{"compound": "zinc-blende SiC", "system": "Re atom occupying a C lattice site (Re_C), charge +1, 2 unpaired electrons, Re relaxed off the site, no free-carrier scattering, 1e20 defects/cm³", "method": "r2SCAN + T-matrix and Boltzmann transport", "remark": "this method missed its lab check on dopants that give free carriers; leaves out scattering by the defect's spin or reorientation", "avg. phonon-defect scattering rate (ΔM only, f = 2 THz) [ns⁻¹]": 4.1, "avg. phonon-defect scattering rate (ΔM only, f = 3 THz) [ns⁻¹]": 53, "avg. phonon-defect scattering rate (ΔM only, f = 4 THz) [ns⁻¹]": 760, "avg. phonon-defect scattering rate (ΔM only, f = 6 THz) [ns⁻¹]": 140, "avg. phonon-defect scattering rate (ΔM only, f = 8 THz) [ns⁻¹]": 66, "avg. phonon-defect scattering rate (ΔM only, f = 12 THz) [ns⁻¹]": 78}
{"compound": "diamond cubic Si", "space_group": "Fd-3m, cubic", "system": "substitutional Se (Se_Si), neutral, 1e20 defects/cm³", "method": "PBEsol (partly with r2SCAN force constants) + T-matrix and Boltzmann transport", "remark": "the same calculation in r2SCAN missed its lab check; rough, as its electronic state depends on the k-points; the force constants are rough; sensitive to a small gap between the defect's levels", "avg. phonon-defect scattering rate (ΔM only, f = 1 THz) [ns⁻¹]": 0.12, "avg. phonon-defect scattering rate (ΔM only, f = 1.5 THz) [ns⁻¹]": 0.77, "avg. phonon-defect scattering rate (ΔM only, f = 2 THz) [ns⁻¹]": 3.8, "avg. phonon-defect scattering rate (ΔM only, f = 3 THz) [ns⁻¹]": 100, "avg. phonon-defect scattering rate (ΔM only, f = 4 THz) [ns⁻¹]": 53, "avg. phonon-defect scattering rate (ΔM only, f = 6 THz) [ns⁻¹]": 36}
{"compound": "zinc-blende ZnTe", "system": "F atom occupying a Te lattice site (F_Te), charge +1, F relaxed off the site, no free-carrier scattering, 1e20 defects/cm³", "method": "PBEsol (partly with r2SCAN force constants) + T-matrix and Boltzmann transport", "remark": "the same calculation in r2SCAN missed its lab check on dopants that give free carriers", "avg. phonon-defect scattering rate (ΔM only, f = 0.5 THz) [ns⁻¹]": 0.066, "avg. phonon-defect scattering rate (ΔM only, f = 1 THz) [ns⁻¹]": 1.2, "avg. phonon-defect scattering rate (ΔM only, f = 1.5 THz) [ns⁻¹]": 9.1, "avg. phonon-defect scattering rate (ΔM only, f = 2 THz) [ns⁻¹]": 29}
{"compound": "wurtzite GaN", "space_group": "P63mc", "system": "Li on Ga's site, neutral, 2 unpaired electrons, 1e20 defects/cm³", "method": "HSE06 (partly with r2SCAN force constants) + T-matrix and Boltzmann transport", "remark": "the same calculation in r2SCAN missed its lab check; leaves out scattering by the defect's spin or reorientation; the change in the bonds probably reaches beyond the atoms calculated; from a small supercell, whose images affect the defect strongly; rough, as its distortion may be an artifact of one k-point", "avg. phonon-defect scattering rate (ΔM only, f = 1 THz) [ns⁻¹]": 0.033, "avg. phonon-defect scattering rate (ΔM only, f = 1.5 THz) [ns⁻¹]": 0.16, "avg. phonon-defect scattering rate (ΔM only, f = 2 THz) [ns⁻¹]": 0.49, "avg. phonon-defect scattering rate (ΔM only, f = 3 THz) [ns⁻¹]": 2.2, "avg. phonon-defect scattering rate (ΔM only, f = 4 THz) [ns⁻¹]": 6.6, "avg. phonon-defect scattering rate (ΔM only, f = 6 THz) [ns⁻¹]": 42}
{"compound": "ZnInGaO4", "space_group": "R3m", "system": "Ba on In's site, ordered model, charge -1, no free-carrier scattering, 1e20 defects/cm³", "method": "HSE06 (partly with r2SCAN force constants) + T-matrix and Boltzmann transport", "remark": "the same calculation in r2SCAN missed its lab check on dopants that give free carriers; the real, disordered material conducts heat much less well", "avg. phonon-defect scattering rate (ΔM only, f = 0.5 THz) [ns⁻¹]": 0.00058, "avg. phonon-defect scattering rate (ΔM only, f = 1 THz) [ns⁻¹]": 0.0098, "avg. phonon-defect scattering rate (ΔM only, f = 1.5 THz) [ns⁻¹]": 0.059, "avg. phonon-defect scattering rate (ΔM only, f = 2 THz) [ns⁻¹]": 0.22, "avg. phonon-defect scattering rate (ΔM only, f = 3 THz) [ns⁻¹]": 8.5, "avg. phonon-defect scattering rate (ΔM only, f = 4 THz) [ns⁻¹]": 4.7}
{"compound": "GaSb-I", "system": "Fe atom occupying a Ga lattice site (Fe_Ga), charge -1, 4 unpaired electrons, no free-carrier scattering, 1e20 defects/cm³", "method": "r2SCAN + T-matrix and Boltzmann transport", "remark": "this method missed its lab check on dopants that give free carriers; leaves out scattering by the defect's spin or reorientation", "avg. phonon-defect scattering rate (ΔM only, f = 0.5 THz) [ns⁻¹]": 0.00075, "avg. phonon-defect scattering rate (ΔM only, f = 1 THz) [ns⁻¹]": 0.017, "avg. phonon-defect scattering rate (ΔM only, f = 1.5 THz) [ns⁻¹]": 0.27, "avg. phonon-defect scattering rate (ΔM only, f = 2 THz) [ns⁻¹]": 1.0, "avg. phonon-defect scattering rate (ΔM only, f = 3 THz) [ns⁻¹]": 0.11}
{"compound": "bixbyite In2O3", "system": "Mn atom occupying an In lattice site (Mn_In), C2-symmetric In site, charge +1, 3 unpaired electrons, no free-carrier scattering, 1e20 defects/cm³", "method": "PBEsol (partly with r2SCAN force constants) + T-matrix and Boltzmann transport", "remark": "the same calculation in r2SCAN missed its lab check on dopants that give free carriers; leaves out scattering by the defect's spin or reorientation", "avg. phonon-defect scattering rate (ΔM only, f = 0.5 THz) [ns⁻¹]": 0.0046, "avg. phonon-defect scattering rate (ΔM only, f = 1 THz) [ns⁻¹]": 0.070, "avg. phonon-defect scattering rate (ΔM only, f = 1.5 THz) [ns⁻¹]": 0.35, "avg. phonon-defect scattering rate (ΔM only, f = 2 THz) [ns⁻¹]": 1.1, "avg. phonon-defect scattering rate (ΔM only, f = 3 THz) [ns⁻¹]": 5.9, "avg. phonon-defect scattering rate (ΔM only, f = 4 THz) [ns⁻¹]": 22}
{"compound": "wurtzite ZnO", "system": "Cr atom occupying a Zn lattice site (Cr_Zn), charge +2, 2 unpaired electrons, no free-carrier scattering, 1e20 defects/cm³", "method": "r2SCAN + T-matrix and Boltzmann transport", "remark": "this method missed its lab check on dopants that give free carriers; leaves out scattering by the defect's spin or reorientation; the longest shear waves are probably too slow", "avg. phonon-defect scattering rate (ΔM only, f = 0.5 THz) [ns⁻¹]": 0.00051, "avg. phonon-defect scattering rate (ΔM only, f = 1 THz) [ns⁻¹]": 0.0077}
{"compound": "β-Ga2O3", "space_group": "C2/m, monoclinic", "system": "Si atom occupying an O lattice site (Si_O), threefold (two tetrahedral Ga neighbors) O site, neutral, Si relaxed off the site, 1e20 defects/cm³", "method": "r2SCAN + T-matrix and Boltzmann transport", "remark": "this method missed its lab check; the longest shear waves are probably too slow", "avg. phonon-defect scattering rate (ΔM only, f = 1 THz) [ns⁻¹]": 0.0023}
{"compound": "wurtzite InN", "space_group": "P63mc", "system": "Mo on In's site, charge +3, no free-carrier scattering, 1e20 defects/cm³", "method": "HSE06 (partly with r2SCAN force constants) + T-matrix and Boltzmann transport", "remark": "the same calculation in r2SCAN missed its lab check on dopants that give free carriers; the change in the bonds probably reaches beyond the atoms calculated; from a small supercell, whose images affect the defect strongly", "avg. phonon-defect scattering rate (ΔM only, f = 0.5 THz) [ns⁻¹]": 0.00048, "avg. phonon-defect scattering rate (ΔM only, f = 1 THz) [ns⁻¹]": 0.0079, "avg. phonon-defect scattering rate (ΔM only, f = 1.5 THz) [ns⁻¹]": 0.043, "avg. phonon-defect scattering rate (ΔM only, f = 2 THz) [ns⁻¹]": 0.15, "avg. phonon-defect scattering rate (ΔM only, f = 3 THz) [ns⁻¹]": 2.0, "avg. phonon-defect scattering rate (ΔM only, f = 4 THz) [ns⁻¹]": 3.7}